[HSE06 on r2SCAN geometries] a-InGaZnO4 at a low density of 4.75 g/cm³, Zn atom (bonded to 4 O; 3.88 Å from the defect) at an O vacancy holding two H (charge 0; as two H on metals; the missing O was bonded to 1 Ga and 2 Zn; nearest metals Ga at 1.8 Å, Zn at 2.0 Å, Zn at 2.8 Å, In at 2.9 Å and Ga at 3.7 Å) (remark: such values missed their lab check; a learned potential made the glass): C_Q(⁶⁷Zn) = -19.4 MHz
[PBEsol] Q³ α-cristobalite SiO2(101) surface (4.9 SiOH nm⁻²), band of the O-H stretch of hydrogen-bonded OH bonded to Si (one mode per cell) at the reacting site after the step Hf-O-H* + ZrCl4 → Hf-O-ZrCl3* + HCl (earlier: HfCl4 binds at O-H and loses Cl as HCl, then H2O replaces the grafted group's Cl with OH, releasing HCl (three times)), 1.6 nm² cell (remark: not checked against measurements; the product may have lower forms; rough, from few k-points): I_IR per cell (in-plane, x + y) = 1300 km/mol